{"compound": "diamond cubic Si", "space_group": "Fd-3m", "system": "In on Si's site, in its lowest form at each charge", "method": "DD-r²SCAN", "lowest principal elastic dipole moment at charge 0 (positive sign: defect expands the lattice) [eV]": 2.3, "second-largest principal component of the elastic dipole tensor for charge state 0 (positive if the defect expands the lattice) [eV]": 9.8, "maximum eigenvalue of the elastic dipole tensor Pij for q = 0 (positive = expansive) [eV]": 9.8}
{"compound": "alpha-quartz SiO2", "space_group": "P3221", "system": "Hg on Si's site, in its lowest form at each charge", "method": "HSE", "remark": "not checked against measurements", "minimum eigenvalue of the elastic dipole tensor P(q = -2), electron chemical potential at the VBM (positive for a defect that expands the host) [eV]": 1.0, "second-largest principal value of the elastic dipole tensor Pij at q = -2 with the Fermi level at the valence band edge (positive sign for expansion) [eV]": 3.6, "largest principal value of the elastic dipole tensor in charge state -2 with the Fermi level at the VBM (positive for lattice expansion) [eV]": 10.7}
{"compound": "wurtzite AlN", "system": "S interstitial defect (S_i), in the lowest-energy configuration along its migration path", "method": "HSE", "remark": "not checked against measurements", "lowest principal elastic dipole moment at charge 0 (positive sign: defect expands the lattice) [eV]": 21.4, "second-largest principal component of the elastic dipole tensor for charge state 0 (positive if the defect expands the lattice) [eV]": 21.6, "maximum eigenvalue of the elastic dipole tensor Pij for q = 0 (positive = expansive) [eV]": 31.7}
{"compound": "tetragonal rutile SnO2", "system": "O-site vacancy (V_O), charge-state-specific ground-state geometry", "method": "DD-r²SCAN", "remark": "the supercell may bias an open shell's anisotropy; not checked against measurements", "minimum eigenvalue of the elastic dipole tensor P(q = +1), electron chemical potential at the VBM (positive for a defect that expands the host) [eV]": -1.5, "second-largest principal value of the elastic dipole tensor Pij at q = +1 with the Fermi level at the valence band edge (positive sign for expansion) [eV]": 2.2, "largest principal value of the elastic dipole tensor in charge state +1 with the Fermi level at the VBM (positive for lattice expansion) [eV]": 3.3}